Simulation summary

B1 MgO, Sc atom occupying a Mg lattice site neighboring a H interstitial, charge +1, spin 1/2, about C3v symmetry, nucleus: Mg with 6 O at 2.06 to 2.14 Å, 3.62 Å from the atom with the most spin, mean of 6 alike | DFT-HSE06 (remark: this charge is never the stable one; the isotropic part lacks core polarization) | isotropic hyperfine constant a(²⁵Mg): -0.73 MHz | b(²⁵Mg) = (A∥ − a)/2: -0.14 MHz